First-principles data

Crystal, Space group, System, Functional, Remark, Result
TaMoSe4, -, nanosheet, r2SCAN+SOC, -, CBM depth below vacuum 5.28 eV
KLiNb2O6, R3, -, DFT-r2SCAN, -, theoretical energy band gap 3.25 eV
rhombohedral BaOsF6(11-20), R-3, thickness t = 11.2 Å, r2SCAN+D3(BJ)-ATM, doubtful: it includes the strain energy of another functional's geometry, surface formation energy 0.33 J m-2
tetragonal Nb2VAu2, I4/mmm, "neutral Nb antisite on the Au site, relative to the pure elements, supercell of 25 atoms", AM05, doubtful: it includes the strain energy of another functional's geometry, formation energy 0.99 eV
tetragonal BaCaCuBiO5, P4mm, -, DFT-PBEsol, -, largest atomic spin magnetic moment 0.000 μB
tetragonal SrPdAgGe2, I-4m2, "substitutional Co on the Pd site, on 1 of 5 sublattice sites", PET-OMat-S (machine-learned potential), -, energy of substitution 1.23 eV
rhombohedral Ga7AlP2Sb6, R3m, -, DFT-PBEsol, -, Hill shear modulus 32.35 GPa; isotropic Young's modulus in the Voigt–Reuss–Hill (VRH) scheme 81.55 GPa; elastic tensor component C11 103.0 GPa; elastic tensor component C12 36.57 GPa; elastic tensor component C13 28.90 GPa
hexagonal Mg6Y2Zr(11-20), P6/mmm, thickness t = 8.9 Å, r2SCAN+rVV10, doubtful: it includes the strain energy of another functional's geometry, surface formation energy 1.10 J m-2
MgHf2Ir3, P4/mmm, "(101) surface, 12.0 Å film", DFT-PBEsol, -, surface formation energy 2.51 J m-2
trigonal SnGeSSe3, P3m1, "substitutional Sb on the Sn site (next to 3 S and 3 Se), 16.7% Sb doping", HSE06+D3(BJ), -, theoretical largest energy gap near the Fermi level 0.238 eV; theoretical highest occupied to lowest unoccupied eigenvalue gap 0.000 eV
orthorhombic MgLa3Pt2AuIn2, Amm2, -, DFT-HSE06, -, density of states N(E) averaged over approximately EF ± 0.4 eV 0.523 states/eV per atom
cubic Ca6TiO8, Fm-3m, "neutral O vacancy (6-fold site), simulation box of 30 atoms", DFT-r2SCAN, -, mean radial displacement of the defect's first coordination shell (positive outward) 0.029 Å; maximum host-atom displacement 0.035 Å
tetragonal WMnPd14, P4/mmm, "neutral Pd vacancy (site 3 of 5), simulation box of 32 atoms", DFT-r2SCAN, -, mean radial displacement of the defect's first coordination shell (positive outward) -0.024 Å; maximum host-atom displacement 0.049 Å
monoclinic Sn2Ge3Se4Te(010), Cm, thickness t = 8.2 Å, DFT-r2SCAN, -, surface formation energy 0.23 J m-2
monoclinic Au4Cu2Zn3, C2/m, -, DFT-r2SCAN, -, elastic Debye temperature θD 193.5 K
tetragonal Ti9InAl2, P4/mmm, "neutral Al vacancy, relative to the pure elements, supercell of 24 atoms", DFT-r2SCAN, -, formation energy 3.90 eV
orthorhombic MgCd2S3(010), Cmc21, thickness t = 10.6 Å, WC, -, CBM depth below vacuum 3.90 eV
tetragonal Pt2CuAl, P4/mmm, "substitutional As on the Al site, on 1 of 8 sublattice sites", DFT-PBEsol, -, energy of substitution 2.62 eV
tetragonal Co2HfSi2, I4/mmm, "substitutional Cu on the Si site, on 1 of 10 sublattice sites", r2SCAN+rVV10, -, energy of substitution 2.23 eV
tetragonal AgBS2, I-42d, -, DFT-PBEsol, -, average electronic part of the relative permittivity 8.007; long-wavelength refractive index n∞ averaged over polarisation directions 2.830
triclinic Mo4ReS5Se5, P1, "substitutional Cl on the Se site (site 4 of 5), on 1 of 10 sublattice sites", r2SCAN+D3(BJ), "doubtful: the cells may differ in a second way, such as a distortion that only some of them made, so their differences needn't come from the stated change", density of states N(E) averaged over approximately EF ± 0.4 eV 0.296 states/eV per atom; spin polarisation of the electronic states near the Fermi level -0.43 %; total spin moment ms of the cell 1.149 μB; largest atomic spin magnetic moment 0.581 μB
trigonal Ag8Cu(0001), P-31m, thickness t = 20.8 Å, DFT-r2SCAN, -, average nearest-neighbor distance ⟨dNN⟩ 2.824 Å; distance between the top and bottom atomic planes of the slab 18.59 Å; shortest nearest-neighbor distance 2.812 Å
Mg3Zn3Ga2, Cmcm, "(110) surface, 7.7 Å film", WC, doubtful: it includes the strain energy of another functional's geometry, surface formation energy 0.96 J m-2
orthorhombic FePt3Cu2(010), Cmmm, thickness t = 5.8 Å, DFT-PBEsol, -, workfunction 5.23 eV
orthorhombic MnSe, Pmm2, -, optPBE-vdW, -, largest atomic spin magnetic moment 4.001 μB
trigonal Hf3Co2Cu3, P31m, "substitutional Rh on the Co site, on 1 of 6 sublattice sites", DFT-r2SCAN, -, energy of substitution -0.88 eV
Ti3AuC, Pm-3m, "Hf substituting for Ti, 1 in 21", HISS, -, density of states N(E) averaged over approximately EF ± 0.4 eV 0.271 states/eV per atom
Pd5Au2Sb, I4/mmm, -, DFT-PBEsol, -, min. optical phonon freq. at Γ (imag. as negative) 87.44 cm^-1
tetragonal WCo2Pt, I-4m2, "neutral W vacancy, relative to the pure elements, supercell of 36 atoms", DFT-PBEsol, -, formation energy 2.36 eV
monoclinic SrPt3P, Pm, "neutral Sr antisite on the Pt site (12-fold site), simulation box of 30 atoms", DFT-r2SCAN, -, maximum host-atom displacement 0.269 Å
Hf4ZnN3, P63/mmc, "Co substituting for Zn, 1 in 6", r2SCAN+rVV10, -, energy of substitution 1.01 eV
rhombohedral LiVSe2, R3m, -, SCAN+rVV10, -, hole effective mass (harmonic mean over directions) 1.271 m_e